Calculations on the reaction N(CH3)2* + NH3* → HN(CH3)2* + NH2* on Mo/N-terminated β-Mo2N(001) with optB88-vdW//rev-vdW-DF2 (remark: not checked against measurements; the program warned about an electronic state) yield a reaction energy at infinite separation of the adsorbed species of -0.20 eV. Calculations on zinc-blende Al0.75Sc0.25N co-doped with 8.33% Zn on the cation sublattice and 8.33% O on the anion sublattice (fully relaxed, single Al32Sc12Zn4N44O4 SQS) with r2SCAN (remark: not checked against measurements) yield an energy difference from the wurtzite phase, E − E_wurtzite of 97.0 meV per formula unit. Calculations on the reaction Ru(chd)(CO)3 → Ru(chd)(CO)2* + CO (Ru(chd)(CO)3 = tricarbonyl(1,3-cyclohexadiene)ruthenium) at a full inhibitor layer of bis(dimethylamino)dimethylsilane (bound by SiMe2(NMe2)2 + H* → SiC4H12N* + C2H7N; 0.7 per nm²) on methylated amorphous SiO2 as a model for SiOCH, with 2.8 Si–CH3 nm⁻² and 1.4 OH nm⁻² (10 Pa gas pressure, 1.45 nm² cell) with transition-state theory on rev-vdW-DF2//r2SCAN+rVV10 (remark: not checked against measurements; a spectator ligand has slipped on or left its metal; from a constrained structure, not a true saddle; one patch of a glass that a learned potential made; the constraint may raise the top; the slab may have a lower form; the true top may be higher; with estimated vibrations) yield a log10 k_fwd (k_fwd in s⁻¹, adsorbed reactant) at 250 °C of -11.0. With PBE0-D3(BJ)//ωB97X-D3(BJ), we obtain for the removal of one fluorine atom from an isolated CFClI2 molecule to leave CClI2 (remark: not checked against measurements) a ΔE_diss(0 K) of 4.16 eV.